Computed values

## C13H16N4O3 (P-1)
r2SCAN+rVV10 results
gap slope with pressure: -57.4 meV/GPa
calculated gap slope with log volume: 0.85 eV
calculated least direct gap slope with log volume: 0.56 eV
hydrostatic bulk modulus: 14.9 GPa